DFT results

HISS run on V_O in a-InGaZnO4, realization no. 6 of the 168-atom cell, electron chemical potential at the CBM, atomic reference ½O2 (remark: a learned potential made the glass; not checked against measurements; the highest saddle's energy is only estimated) finished: combined formation (lowest) and long-range migration energy, E_f + Eb, in the +2 charge state = 4.73 eV
DD-RSH-CAM run on Al7BN8 (Cm, #8), carbon substitutional on aluminum (CAl), alloy with ordered site occupancy, 4b crystallographic site with 4 adjacent nitrogen atoms, 1.90 Å away on average (remark: this method missed its lab check) finished: max. stable charge state q = 1 e, lowest stable charge state q = -1 e
rev-vdW-DF2 run on hydrogen-terminated silicon (100)-(2×1) with one hydrogen atom at each end of every dimer, band of the twist of CH2 bonded to two C (mixed with the twist of CH2 bonded to C and Si; one mode per cell) at the reacting site after the step Si-H* + Si(nPr)Cl3 → Si-Si(nPr)Cl2* + HCl, 1.2 nm² supercell (remark: not checked against measurements; the product may have lower forms) finished: out-of-plane IR intensity per cell = 0.2 km/mol
r2SCAN+rVV10 run on hydroxylated m-HfO2(-111) surface (OH coverage: 2.3 nm⁻² terminal, 2.3 nm⁻² bridging), band of the O-H stretch of OH bonded to Hf (one mode per cell) at the reacting site after the step Mo(CO)6 → Mo(CO)5* + CO, 1.3 nm² supercell (remark: such values missed their lab check in r2SCAN+rVV10; the product may have lower forms) finished: ω_harm = 3805 cm⁻¹, anharmonic vibrational frequency in the Morse approximation = 3619 cm⁻¹, vibrational wavenumber in the harmonic approximation with hydrogen exchanged for deuterium = 2769 cm⁻¹
r2SCAN + SOC + Boltzmann transport with a constant mean free path run on bcc Cs, at the r2SCAN equilibrium geometry (remark: the same calculation in r2SCAN missed its lab check) finished: 295 K ordinary Hall coeff. (low field, − for electrons, + for holes) = -7.65 ×10⁻¹⁰ m³/C
DFT (PBEsol) run on wurtzite-type GaN with lanthanum substituted on 4.17% of the cation sites, 0 GPa, Ga46La2N48 quasirandom supercell, single configuration, one polar domain (remark: not checked against measurements) finished: elastic constant C11 = 314 GPa, elastic constant C12 = 125 GPa, elastic constant C13 = 97 GPa, elastic constant C33 = 346 GPa, elastic constant C44 = 82 GPa
transition-state theory on r2SCAN+rVV10 run on clean Cu(111), reaction Hf(NMe2)4 → C8H23HfN4* + H* (by C-H scission; Hf(NMe2)4 = tetrakis(dimethylamido)hafnium) at a full inhibitor layer of 1,2,4-triazole (bound by triazole → C2H2N3* + ½ H2; 5.4 per nm²), less one molecule per cell,, 1.48 nm² supercell, gas pressure 10 Pa (remark: not checked against measurements; assumes that the H is carried off; the inhibitors move aside, over an unknown barrier; with estimated vibrations) finished: lg(r_net / s⁻¹) per site, competing pathways excluded, T = 150 °C = 4.1, lg(r_net / s⁻¹) per site, competing pathways excluded, T = 250 °C = 3.7, lg(r_net / s⁻¹) per site, competing pathways excluded, T = 350 °C = 2.5
RPBE//r2SCAN+rVV10 run on otherwise H-covered 4H-SiC(11-20), reaction Cl* → Cl(g) (desorption of a radical) at a surface Si atom, neighbouring C site occupied by H, cell area 1.07 nm² (remark: not checked against measurements) finished: energy cost of desorption = 4.25 eV
CCSD(T) with measured sublimation enthalpies and rev-vdW-DF2's formation energy of the solid run on reaction of gaseous MoCl5 with 13/4 SiH3N(CH3)2(g) to give solid MoSi2, 5/4 SiCl4(g), 13/4 CH3NCH2(g) and 13/2 H2(g) finished: ΔHr at 298 K = -2.48 eV
RPBE ΔSCF on r2SCAN+rVV10 geometries run on clean (110) surface of RuAl, N atom (bonded to 2 C and Zr, and to Ru of the surface; one of 2 alike) of intact adsorbed ZrCp(NMe2)3, surface coverage 1.00 nm⁻² (remark: its lab check passed, but had no case like this) finished: N 1s core-level binding energy (CLBE, Fermi-level reference, aligned to one measured peak) = 398.69 eV
ωB97M-V//ωB97X-D3(BJ) run on the gas-phase dissociative electron attachment e⁻ + RhCp(CO)(PH3) → Rh(CO)(PH3)⁻ + Cp (remark: not checked against measurements) finished: 0 K thermochemical threshold energy = 2.38 eV
r2SCAN-D4//ωB97X-D3(BJ) run on the gas-phase dissociative ionization e⁻ + Mn(MeCp)(CO)3 → Mn(MeCp)(CO)2 + CO⁺ + 2 e⁻ (remark: the double hybrid and the other functionals disagree; a ground state's spin is unsure) finished: 0 K thermochemical threshold energy = 16.29 eV
RPBE ΔSCF on r2SCAN+rVV10 geometries run on bare Ru(0001), F atom (bonded to 3 Ru of the surface) of the adsorbed product of the step WF6 → WF5* + F*, coverage 0.99 per nm² (remark: not checked against measurements; the product may have lower forms) finished: F 1s binding energy shift relative to F bonded to W in gas-phase WF6 (work function of the adsorbate-free surface added) = -5.12 eV
LAK on r2SCAN geometries run on amorphous 3:2:1 indium-gallium-zinc oxide, O atom (bonded to 1 In and 2 Ga; 3.09 Å from the defect) at an O vacancy holding two H (charge 0; as two H on metals; the missing O was bonded to 2 In, 1 Ga and 1 Zn; nearest metals Zn at 1.9 Å, Ga at 2.1 Å, In at 2.5 Å, In at 3.1 Å and In at 3.6 Å) (remark: such values missed their lab check; a learned potential made the glass; the sign means little, as η is near 1) finished: oxygen-17 quadrupolar coupling C_Q = 3.71 MHz
vdW-DF2 run on atomic Br adsorbed on bare C54-TiSi2(001), coverage 0.64 per nm² (remark: the clean slab may have lower forms; the thin slab distorts; the surface is metastable, as it has a lower form; a bond of the surface opens) finished: shortest interfacial Br-Ti bond, adsorbate Br to substrate Ti = 2.67 Å
HSE06 hybrid DFT run on interstitial H in amorphous In-Ga-Zn oxide (In:Ga:Zn = 1:1:2), 162-atom sample no. 7 (remark: a learned potential made the glass; the activation energy is too high, to judge by measurements; corrected for the glass's own relaxation) finished: long-range migration enthalpy Em from the ground-state site, q = +1 = 1.30 eV
rev-vdW-DF2 run on SiH2Cl adsorbed on Ni/Si-terminated NiSi(010) (axes b < a < c) (remark: some starts fell apart, so it may be short-lived) finished: nearest-neighbour distance from adsorbate Si to surface Si = 2.37 Å, nearest-neighbour Si_ads–Ni_surf distance = 2.54 Å, nearest-neighbour H_ads–Ni_surf distance = 1.63 Å, longest silicon-hydrogen bond length in the adsorbate = 1.61 Å, Si–Cl bond length in the adsorbate = 2.11 Å
r2SCAN+rVV10//rev-vdW-DF2 run on reaction Ta((CH3)3CN)(N(CH3)2)2(NH3)* → Ta((CH3)3CN)(N(CH3)2)(NH3)* + N(CH3)2* on N-terminated ε-TaN(10-11) (remark: the same calculation in rev-vdW-DF2 missed its lab check; the barrier may be too low, as DFT didn't follow the whole path) finished: activation energy (Ea) relative to the adsorbed reactant state = 0.68 eV
PBEsol on r2SCAN geometries run on WN (Pm-3m), Au on N's site, rich limits set by the pure elements or spontaneous vacancies, ignoring other compounds (remark: not checked against measurements) finished: solution energy of Au under W-rich conditions, relative to bulk Au = 4.34 eV, solution energy of Au under N-rich conditions, relative to bulk Au = 5.43 eV
transition-state theory on r2SCAN+rVV10 run on bare TiN(100) slab, reaction Et2S → C2H5S* + C2H5* (Et2S = diethyl sulfide), 1.16 nm² supercell, gas pressure 10 Pa (remark: this method missed its lab check on sticking probabilities) finished: Ea(from adsorbed state, 250 °C) in the Arrhenius rate law = 1.01 eV, log10 of the frequency factor for reaction of the adsorbed molecule in s⁻¹ at 250 °C = 14.3, base-10 logarithm of the unimolecular rate constant from the adsorbed state in s⁻¹ at 250 °C = 4.5, log10(k_rev/s⁻¹) at 250 °C = -2.1, log₁₀ of the forward reaction rate per surface site (s⁻¹) at 250 °C, back reaction ignored = 1.5
LAK + Landauer transport run on boundary in a bicrystal of WC-type MoP twinned on (50-52) (remark: the same calculation in r2SCAN missed its lab check on pure metals' clean boundaries; a lower structure may exist; may depend on the cell's size) finished: RA = 3.00 fΩ m², ⟨R⟩, average electron reflection probability = 64.6 %, area-normalized Landauer conductance = 0.2153 ×10¹⁵ S/m²
r2SCAN+rVV10 run on wurtzite AlN alloyed with Zn and Si at 8.33% and 8.33% of the cation sites, respectively, (0001) film, +3% biaxial strain, one Al40Zn4Si4N48 SQS (remark: this method missed its lab check) finished: piezoelectric coupling coefficient kt^2 = 13.4 %
harmonic transition-state theory on rev-vdW-DF2 run on surface decomposition of CH2NH2* to CHNH2* + H* on the Si termination of CoSi2(111) (remark: this method missed its lab check on barriers) finished: base-10 logarithm of the forward reaction rate constant in s⁻¹ at 200 °C = 10.2, base-10 logarithm of the forward reaction rate constant in s⁻¹ at 300 °C = 10.9, base-10 logarithm of the forward reaction rate constant in s⁻¹ at 400 °C = 11.4, log₁₀(k_−1/s⁻¹), reverse step, per site with θ = 1 for each reacting adsorbate, T = 300 °C = 10.4
transition-state theory on optB88-vdW//r2SCAN+rVV10 run on a-Al2O3 (7.2 OH/nm²), reaction O-H* + BCl3 → O-BCl2* + HCl, 1.11 nm² supercell, gas pressure 10 Pa (remark: not checked against measurements; one patch of a glass that a learned potential made; other bonds change too; the slab has a lower form; with estimated vibrations) finished: Arrhenius desorption energy E_des of the gaseous product, T = 250 °C = 0.43 eV, 250 °C desorption rate constant of the gaseous product, as log10(k/s⁻¹) = 11.2